Computed values

ZrCl$_{4}$ adsorbed at a fluorinated α-Al$_{2}$O$_{3}$(0001) surface carrying 5.1 singly coordinated and 5.1 bridging F atoms per nm², adsorbed without dissociation, 0.73/nm² by r²SCAN+rVV10 (remark: not checked against measurements) => adsorption energy, negative when adsorption is favourable -1.16 eV
N$_{2}$H$_{4}$ on acac-precovered Ir(211) (1.6 acac/nm²), 1.82 nm² cell, acac: acetylacetonate by RPBE//rev-vdW-DF2 (remark: the same calculation in rev-vdW-DF2 missed its lab check on clean surfaces; the layer rearranges into a higher form than its reference, and a lower one may exist; the layer has a lower arrangement that the search missed; the search may have missed a lower arrangement of the layer) => surface binding energy of the adsorbate, E$_{b}$ (negative if bound) -1.48 eV
SiH$_{2}$I$_{2}$ adsorbed on the Si-terminated Mo$_{3}$Si(110) surface pre-covered by 14.8 F nm⁻², surface cell area 1.35 nm² by RPBE//rev-vdW-DF2 (remark: the same calculation in rev-vdW-DF2 missed its lab check on clean surfaces; the surface itself rearranges; the layer rearranges into a lower form than its reference; an adsorbed state may be short-lived; it may split as it lands; may include a further rebuilding of the surface) => surface binding energy of the adsorbate, E$_{b}$ (negative if bound) 0.25 eV
SiHMe3 adsorbed on hydroxylated bixbyite Y2O3(111), with 3.1 bridging OH per nm², adsorbed without dissociation, 0.52/nm² by ωB97M-V//r²SCAN+rVV10 (remark: not checked against measurements; at best metastable, as a reacted form is lower in r2SCAN+rVV10) => adsorption energy, negative when adsorption is favourable -0.67 eV
adsorption of WF$_{6}$ on fluorinated wurtzite ZnO(0001) carrying 5.6 bridging F per square nanometre, adsorbed without dissociation, 0.92/nm² by ωB97M-V//r²SCAN+rVV10 (remark: not checked against measurements; the slab has an unscreened polarization field; at best metastable, as a reacted form is lower in r2SCAN+rVV10; a bond of the surface opens) => adsorption energy, negative when adsorption is favourable -1.09 eV
C$_{2}$H$_{2}$* on Al-terminated NiAl(100) by rev-vdW-DF2 (remark: this method missed its lab check) => surface binding energy of the adsorbate, E$_{b}$ (negative if bound) -3.11 eV, ΔE$_{f}$ [CH$_{4}$(g)/H$_{2}$(g) reference] 1.40 eV
NH$_{2}$ adsorbed on a bare GaP(110) slab, adsorbed without dissociation, 0.80/nm² by rev-vdW-DF2//r²SCAN+rVV10 (remark: the same calculation in r2SCAN+rVV10 missed its lab check) => adsorption energy, negative when adsorption is favourable -1.84 eV
SiH$_{3}$CH$_{3}$ adsorbed on a Ni/Si-terminated NiSi(111) slab already carrying 0.6 iPr-dad per nm², 1.54 nm² cell, iPr-dad: 1,4-diisopropyl-1,4-diazabutadiene by r²SCAN+rVV10//rev-vdW-DF2 (remark: the same calculation in rev-vdW-DF2 missed its lab check on clean surfaces; an adsorbed state may be short-lived) => surface binding energy of the adsorbate, E$_{b}$ (negative if bound) -0.39 eV
ZrCp(NMe2)3 adsorbed on Ge(100)-(2×1), with one OH and one H on each dimer, and every OH on the same side of the row, adsorbed without dissociation, 0.78/nm² by ωB97M-V//r²SCAN+rVV10 (remark: not checked against measurements; at best metastable, as a reacted form is lower in r2SCAN+rVV10) => adsorption energy, negative when adsorption is favourable -1.20 eV
CH3 adsorbed on Si-terminated IrSi(011) (axes b < a < c) precovered with 4.4 PF3 per nm², surface cell area 1.57 nm² by rev-vdW-DF2 (remark: this method missed its lab check on clean surfaces) => surface binding energy of the adsorbate, E$_{b}$ (negative if bound) -2.45 eV, adsorption energy difference from the bare surface (positive if weaker) 0.25 eV
SiH3CH3 adsorbed on Si-terminated NbSi2(10-12) precovered with 6.5 Br per nm², 1.53 nm² cell by rev-vdW-DF2 (remark: this method missed its lab check on clean surfaces; the surface itself rearranges; an adsorbed state may be short-lived) => surface binding energy of the adsorbate, E$_{b}$ (negative if bound) -0.28 eV
N2O adsorbed on Ru(0001) precovered with 2.9 tmm per nm², 1.02 nm² cell, tmm: trimethylenemethane by RPBE//rev-vdW-DF2 (remark: the same calculation in rev-vdW-DF2 missed its lab check on clean surfaces) => surface binding energy of the adsorbate, E$_{b}$ (negative if bound) 0.49 eV
aniline adsorbed on Pt(111), with a quarter layer of O in fcc hollows (2×2), adsorbed without dissociation, 0.94/nm² by vdW-DF2 (remark: not checked against measurements; a bond of the surface opens) => adsorption energy, negative when adsorption is favourable 0.24 eV
Sn(NMe2)4 adsorbed on a free monolayer of WSe2, coverage 0.66 per nm², intact by RPBE-D3//r²SCAN+rVV10 (remark: not checked against measurements) => adsorption energy, negative when adsorption is favourable -0.86 eV
SiH4 adsorbed on Ru/Si-terminated CsCl-type RuSi(110) precovered with 3.1 PF3 per nm², surface cell area 0.97 nm² by optB88-vdW//rev-vdW-DF2 (remark: the same calculation in rev-vdW-DF2 missed its lab check on clean surfaces) => surface binding energy of the adsorbate, E$_{b}$ (negative if bound) -1.11 eV
SiH$_{3}$N(CH$_{3}$)$_{2}$ on Co/Si-terminated CoSi(100) with 13.7 preadsorbed Si atoms per nm², surface cell area 1.17 nm² by r²SCAN+rVV10//rev-vdW-DF2 (remark: the same calculation in rev-vdW-DF2 missed its lab check on clean surfaces; the slab's lower magnetic state isn't used) => surface binding energy of the adsorbate, E$_{b}$ (negative if bound) -1.07 eV
NO adsorbed on a bare Cu$_{2}$O(111) slab, adsorbed without dissociation, 0.81/nm² by ωB97M-V//r²SCAN+rVV10 (remark: not checked against measurements; distant slab atoms move, so it may depend on the cell's size; the surface is metastable, as it has a lower form) => adsorption energy, negative when adsorption is favourable -0.69 eV
InMe3 adsorbed on bare monoclinic WO3(001), adsorbed without dissociation, 0.92/nm² by rev-vdW-DF2//r²SCAN+rVV10 (remark: not checked against measurements; partly dissociated, with a bond stretched by over 18%; at best metastable, as a reacted form is lower in r2SCAN+rVV10) => adsorption energy, negative when adsorption is favourable -0.78 eV
CHF$_{3}$ adsorbed on bare rutile-phase SnO$_{2}$(110), adsorbed without dissociation, 0.78/nm² by ωB97M-V//r²SCAN+rVV10 (remark: not checked against measurements; depends on the slab's thickness) => adsorption energy, negative when adsorption is favourable -0.81 eV
MoBr4 adsorbed on Si-terminated Mo5Si3(110) by RPBE//rev-vdW-DF2 (remark: the same calculation in rev-vdW-DF2 missed its lab check; some starts fell apart, so it may be short-lived) => surface binding energy of the adsorbate, E$_{b}$ (negative if bound) -1.44 eV, E$_{form}$ (ref. Mo(s), HBr(g), H$_{2}$(g)) -2.48 eV
Rh(acac)(cod) adsorbed on Rh(211) precovered with 11.2 H per nm², 1.78 nm² cell, acac: acetylacetonate, cod: 1,5-cyclooctadiene by RPBE//rev-vdW-DF2 (remark: the same calculation in rev-vdW-DF2 missed its lab check on clean surfaces) => surface binding energy of the adsorbate, E$_{b}$ (negative if bound) 1.37 eV, adsorption energy difference from the bare surface (positive if weaker) 1.53 eV
SiF$_{2}$ surface species on tetragonal MoSi$_{2}$(110) with Mo and Si in the outermost layer by rev-vdW-DF2 (remark: this method missed its lab check) => surface binding energy of the adsorbate, E$_{b}$ (negative if bound) -2.12 eV, E$_{f}$ [HF(g)/SiH$_{4}$(g)/H$_{2}$(g) reference] -3.21 eV
Co(CO)$_{4}$(ads) on (Al,Co)-terminated CoAl(110) with CH$_{3}$CH(CH$_{2}$)CH$_{3}$(ads) already present at 2.2 nm⁻², surface cell area 0.91 nm² by optB88-vdW//rev-vdW-DF2 (remark: the same calculation in rev-vdW-DF2 missed its lab check on clean surfaces; it may split as it lands) => surface binding energy of the adsorbate, E$_{b}$ (negative if bound) -4.13 eV
EtSH adsorbed on bare IrO2(110), coverage 0.83 per nm², intact by rev-vdW-DF2 (remark: the same calculation in r2SCAN+rVV10 missed its lab check; the thin slab distorts; at best metastable, as a reacted form is lower in r2SCAN+rVV10) => adsorption energy, negative when adsorption is favourable -2.73 eV